1. (101)-oriented Ca2Ge2As3P surface in No. 5: r2SCAN meta-GGA (remark: perhaps lowered by a distortion) γ_surf 0.57 J m-2
2. (110)-oriented SrIr4B4 surface in No. 86: r2SCAN meta-GGA γ_surf 1.58 J m-2